Sb substitutional for Si at the C11b WSi2 (211) twin boundary, energetically preferred site, 0.85 nm² of boundary area per solute atom | r2SCAN meta-GGA | solute-to-nearest-Si distance for the Sb solute 2.67 Å | solute-to-nearest-W distance for the Sb solute 2.75 Å | atoms-in-molecules (AIM) charge of the Sb solute atom 0.04 e | Voronoi volume of the Sb solute 16.4 Å³
substitutional Sb on Si sites at the (112)[1-10] symmetric tilt grain boundary of C11b-MoSi2, energetically preferred site, 0.82 nm² of boundary area per solute atom | r2SCAN meta-GGA | solute-to-nearest-Si distance for the Sb solute 2.64 Å | solute-to-nearest-Mo distance for the Sb solute 2.77 Å | atoms-in-molecules (AIM) charge of the Sb solute atom 0.03 e | Voronoi volume of the Sb solute 18.3 Å³